First-principles data

At the r2SCAN level, trigonal HgZnS₂ [P3m1] shows a cell volume per atom of 22.6 Å³/atom.
According to r2SCAN, monoclinic Y₃Co₂Ga₄ [C2/m] has a cell volume per atom of 19.5 Å³/atom.
At the r2SCAN level, orthorhombic ThNiCd [Cmcm] shows a cell volume per atom of 21.8 Å³/atom.
According to r2SCAN, tetragonal FeAlGe [I4mm] has a cell volume per atom of 13.1 Å³/atom.
According to r2SCAN, Sm3WO6(BO3) [P63] has a cell volume per atom of 12.5 Å³/atom.
At the r2SCAN level, monoclinic K₂ZnCr₂O₈·2H₂O [C2/c] shows a cell volume per atom of 12.1 Å³/atom.
According to r2SCAN, monoclinic Ba₂CuPO [P2₁/m] has a cell volume per atom of 23.7 Å³/atom.
According to r²SCAN+rVV10, FrCdAuS2 [Cmme] has a cell volume per atom of 28.3 Å³/atom.
At the r2SCAN level, BaMg3Zn [P21/m] shows a cell volume per atom of 28.2 Å³/atom.
At the r2SCAN level, orthorhombic V₂NiPd₆ [Fmmm] shows a cell volume per atom of 14.1 Å³/atom.
According to r²SCAN+rVV10, CuInPoSe [I212121] has a cell volume per atom of 28.3 Å³/atom.
At the r2SCAN level, orthorhombic FeGaGe [Fddd] shows a cell volume per atom of 14.3 Å³/atom.